Simulation summary

tetragonal Sn$_2$PbSi$_5$ (P-42m, no. 111) by DFT (r2SCAN) (remark: without LO-TO splitting) -> top zone-centre optical mode 425 1/cm
tetragonal SrSnSSe (P4/mmm, no. 123) by DFT (PBEsol) (remark: without LO-TO splitting) -> top zone-centre optical mode 219 1/cm
monoclinic Cu$_2$Al$_2$SeS$_3$ (C2, no. 5), uniaxial strain ∥ [010]: +2% by DFT (PBEsol) (remark: without LO-TO splitting) -> top zone-centre optical mode 426 1/cm
tetragonal Ti$_3$Cu (I4/mmm, no. 139) by EAM (force field) (remark: doubtful: it relaxed to a cell whose proportions differ from the given one's by over 8%; without LO-TO splitting) -> top zone-centre optical mode 300 1/cm
wurtzite beryllium sulfide, (11-20)-plane biaxial strain: -1.5% by DFT (r2SCAN) (remark: without LO-TO splitting) -> top zone-centre optical mode 625 1/cm
LiBeAs (P-6m2) by DFT (PBEsol) (remark: without LO-TO splitting) -> top zone-centre optical mode 539 1/cm
trigonal In$_2$Al$_4$P$_5$As (P3m1, no. 156), at the lattice parameters of Ga$_2$Al$_4$P$_5$As by DFT (PBEsol) (remark: without LO-TO splitting) -> top zone-centre optical mode 497 1/cm
orthorhombic Ti$_2$TaNbC$_4$ (Pmmm, no. 47) by DFT (PBEsol) (remark: without LO-TO splitting) -> top zone-centre optical mode 715 1/cm
Sc2HgIn (Fm-3m) by DFT (r2SCAN) (remark: without LO-TO splitting) -> top zone-centre optical mode 192 1/cm
rhombohedral InAl$_5$N$_4$As$_2$ (R3, no. 146) by DFT (r2SCAN) (remark: without LO-TO splitting) -> top zone-centre optical mode 812 1/cm
TiPt2Se4Te2 (P-3m1), +2% uniaxial strain along [11-20], other dimensions held by rVV10 (remark: without LO-TO splitting) -> top zone-centre optical mode 240 1/cm
NiCuZnAl (F-43m) by hybrid DFT (HSE06) (remark: without LO-TO splitting) -> top zone-centre optical mode 286 1/cm
tetragonal PtCu$_2$In (I-4m2, no. 119) by DFT (PBEsol) (remark: without LO-TO splitting) -> top zone-centre optical mode 199 1/cm
trigonal ordered Sn$_{0.125}$Si$_{0.375}$Ge$_{0.5}$ (P3m1, no. 156), external pressure of 0.5 GPa by DFT (PBEsol) (remark: without LO-TO splitting) -> top zone-centre optical mode 451 1/cm
orthorhombic LaIBr$_2$ (Cmc2$_1$, no. 36), uniaxial strain ∥ [100]: +2% by CHGNet 0.3.0+D3(BJ) (machine-learned potential) (remark: doubtful: it relaxed to a cell whose proportions differ from the given one's by over 8%; without LO-TO splitting) -> top zone-centre optical mode 118 1/cm
monoclinic YAlN$_2$ (C2/m, no. 12) by DFT (PBEsol) (remark: without LO-TO splitting) -> top zone-centre optical mode 792 1/cm
B2 NiMn (Pm-3m, no. 221), uniaxial strain ∥ [110]: -1.6% by DFT (r2SCAN) (remark: without LO-TO splitting) -> top zone-centre optical mode 266 1/cm
monoclinic YAlI$_4$ (C2/m, no. 12), at the lattice parameters of YGaI$_4$ by r2SCAN+rVV10 (remark: without LO-TO splitting) -> top zone-centre optical mode 198 1/cm
BaCaOS (P63mc) by DFT (r2SCAN) (remark: without LO-TO splitting) -> top zone-centre optical mode 547 1/cm
MoPt2 (Immm), -1.5% uniaxial strain along [100] by hybrid DFT (HSE06) (remark: without LO-TO splitting) -> top zone-centre optical mode 187 1/cm
rhombohedral GaBP$_2$ (R3m, no. 160), (0001)-plane biaxial strain: +1% by DFT (r2SCAN) (remark: without LO-TO splitting) -> top zone-centre optical mode 728 1/cm
orthorhombic Ti$_5$Pt$_3$ (Cmmm, no. 65) by PET-MAD-S 1.6 (machine-learned potential) (remark: without LO-TO splitting) -> top zone-centre optical mode 293 1/cm
Sr2Mg2SiGe (P4mm), -2.25% uniaxial strain along [110] by DFT (PBEsol) (remark: without LO-TO splitting) -> top zone-centre optical mode 292 1/cm
orthorhombic Mo$_2$RhCu (Pmmm, no. 47) by PET-OMAD-S (machine-learned potential) (remark: without LO-TO splitting) -> top zone-centre optical mode 236 1/cm